Simulation summary

With DFT-r2SCAN, we obtain for the (121) face of Cu4Ge (I4/m, No. 87) an Ead (intact H2O, r2SCAN) of -0.33 eV.
Calculations on the (001) face of NiTi2Mo7S18 (Cm, No. 8) with DFT-r2SCAN yield an Ead (intact H2O, r2SCAN) of -1.10 eV.
Calculations on the (001) face of PbBi25MnThSe18S3 (P1, No. 1) with DFT-r2SCAN yield an Ead (intact H2O, r2SCAN) of -0.60 eV.
Calculations on the (101) face of CsHgBr2Cl (P4/mmm, No. 123) with DFT-r2SCAN yield an Ead (intact H2O, r2SCAN) of -0.44 eV.
With DFT-r2SCAN, we obtain for the (01-11) face of hexagonal La2O3 (P-3m1, No. 164) an Ead (intact H2O, r2SCAN) of -0.75 eV.
Calculations on the (001) surface of Au9Ti24N16 (Cm) with DFT-r2SCAN yield an Ead (intact H2O, r2SCAN) of -0.27 eV.
With DFT-r2SCAN, we obtain for the (001) face of Mo3OsPt2 (Pmma, No. 51) an Ead (intact H2O, r2SCAN) of -0.59 eV.
With DFT-r2SCAN, we obtain for the (001) surface of Tc5Ge2As5 (P-4n2) an Ead (intact H2O, r2SCAN) of -0.70 eV.
Calculations on the (0001) surface of V4Ga2C3 (P63/mmc) with DFT-r2SCAN yield an Ead (intact H2O, r2SCAN) of -0.46 eV.
Calculations on the (0001) face of Hf3GaPbB3 (P321, No. 150) with DFT-r2SCAN yield an Ead (intact H2O, r2SCAN) of -0.43 eV.
Calculations on the (001) surface of In31Bi29O (Cm) with DFT-r2SCAN yield an Ead (intact H2O, r2SCAN) of -0.38 eV.
With DFT-r2SCAN, we obtain for the (100) face of B19 WIr (Pmma, No. 51) an Ead (intact H2O, r2SCAN) of -0.69 eV.